Task: estimate the PBEsol result for trigonal S5TeZn6 (P31m).
Answer: V/N 20.5 Å³/atom

Q: What does PET-OMat-S (machine-learned potential) give for the (100) surface of LaPt2Ge (Pnma) (11.4 Å film)?
A: The surface energy is 1.14 J/m^2.

Task: estimate the r²SCAN+SOC result for trigonal Al6CuPt3 (P3m1).
Answer: D(E) averaged from about 0.2 eV below to about 0.2 eV above E_F 0.184 states/eV per atom

Task: estimate the vdW-DF2 result for Sb-site Sn (site 6 of 8) in monoclinic GaIn3Sb4 (Cm) (1 in every 24 substituted) (remark: doubtful: it includes the strain energy of another functional's geometry).
Answer: substitution energy 0.64 eV